Calculated properties

The reaction HfCl4 → HfCl3* + Cl* at a full inhibitor layer of imidazole (bound by imidazole + OH* → C3H3N2* + H2O; 3.3 per nm²) on amorphous HfO2 with 6.7 OH per nm² (1.19 nm² cell) was studied in r2SCAN+rVV10 (remark: not checked against measurements; one patch of a glass that a learned potential made), where its reaction energy (from the separated reactants to the adsorbed products) equals -1.87 eV.